crystal; space group; system; method; remark; result
VAlO2; #166; -; PBEsol+DMFT; -; "maximum PM-phase persistent d-shell moment 1.202 μB; max. instantaneous d moment 1.986 μB; quasiparticle mass enhancement 1/Z 2.811"
ordered MoSi0.5Ge1.5; #38; -; PET-MAD-S 1.6 (machine-learned potential); -; "G_Hill 152.6 GPa; modulus of elasticity (Hill average) 350.6 GPa; Voigt-Reuss-Hill Poisson ratio ν_VRH 0.149; isotropic aggregate V_P 6.669 km s⁻¹; polycrystalline transverse sound velocity 4.284 km s⁻¹; θ_D from elastic constants 573.4 K"
Mg6Hf2ZrIn3; #12; -; DFT-PBEsol; -; cell volume per atom 21 Å3/atom
Hg2ZnCd3Se6; P1; -; Stillinger-Weber (force field); -; bulk modulus K 55 GPa
Nb3Mo3PtAl; Pmm2; -; PET-OMat-S (machine-learned potential); -; lowest ω_opt(Γ) (< 0 if imaginary) 100.1 1/cm
MgNi2Ga; P4/mmm; on the lattice of MgPt2Ga; DFT-PBEsol; -; "mean density of states in a window of roughly ±0.2 eV centred on E_F 0.572 states/eV per atom; ⟨v_F⟩ 4.558 10⁵ m/s; highest spin moment of any atom 0.000 μB"
Sc6SiGeC2; #225; -; DFT-r2SCAN; -; ΔE_f -0.9 eV/atom
W4Nb3Mo; Cm; +0.75% biaxial strain in the (001) plane; DFT-r2SCAN; without LO-TO splitting; highest-frequency Γ mode without LO–TO splitting 276 1/cm
AuScO2; R-3m; -; DFT-PBEsol; doubtful; electron band mass 0.35 m_0
HfZr2MoN4; #156; -; WC; -; mean density of states in a window of roughly ±0.2 eV centred on E_F 0.572 states/eV per atom
RuAlCl6; #166; -; optPBE-vdW; not the ground state; cell volume per atom 30 Å3/atom
Sn3S4Se2; #12; -; r2SCAN+D3(BJ); without LO-TO splitting; highest-frequency Γ mode without LO–TO splitting 327 1/cm